Compound	Space group	System	Method	Remark	Formation energy [eV]
CsCu<sub>4</sub>S<sub>3</sub>	P4/mmm	neutral vacancy on the Cu sublattice (VCu), 32-atom cell, from the pure elements	DFT-r2SCAN	-	0.37
HfS<sub>8</sub>Sn<sub>2</sub>Zr	C2/m	neutral Zr antisite on the Sn site (ZrSn), 24-atom cell, from the pure elements	DFT-PBEsol	-	-3.61
Al<sub>2</sub>CdO<sub>6</sub>Sn	R3	neutral Cd antisite on the Al site (CdAl) (site 1 of 2), 40-atom cell, from the pure elements	mBEEF	doubtful: it includes the strain energy of another functional's geometry	8.07
GaPt<sub>12</sub>Y<sub>3</sub>	P4/mmm	neutral H in an interstitial position (H<sub>i</sub>), 32-atom cell, from the pure elements	optPBE-vdW	doubtful: it includes the strain energy of another functional's geometry	0.29
Sn2S3Te	P3m1	neutral S vacancy (site 4 of 6), 48-atom cell, from the pure elements	rev-vdW-DF2	doubtful: it includes the strain energy of another functional's geometry	1.47
InIrO<sub>8</sub>Sc<sub>2</sub>	Cmmm	neutral vacancy on the Sc sublattice (VSc), 24-atom cell, from the pure elements	DFT-PBEsol	-	12.60
S<sub>5</sub>Se<sub>5</sub>Sn<sub>4</sub>Ti	-	neutral S antisite on the Se site (SSe) (site 5 of 5) in a sheet, 30-atom cell, from the pure elements	DFT-HSE06	-	-0.13
CaGeN	P4/nmm	neutral vacancy on the Ge sublattice (VGe), 24-atom cell, from the pure elements	vdW-DF3-opt1	doubtful: it includes the strain energy of another functional's geometry	1.85
GaIn<sub>6</sub>N<sub>7</sub>	Imm2	neutral interstitial Ga (Ga<sub>i</sub>), 28-atom cell, from the pure elements	r2SCAN+D3(BJ)-ATM	-	4.39
ZrPdSi	Pnma	neutral Si-on-Pd antisite, 24-atom cell, from the pure elements	BEEF-vdW	-	1.55
AlAsInSb	Cm	neutral As antisite on the In site (AsIn) (next to 4 Sb), 32-atom cell, from the pure elements	DFT-HSE06	doubtful: it includes the strain energy of another functional's geometry	1.50
CuIr<sub>3</sub>La<sub>2</sub>P<sub>4</sub>	P-4m2	neutral Cu antisite on the La site (CuLa), 30-atom cell, from the pure elements	PET-OMAD-S (machine-learned potential)	-	4.52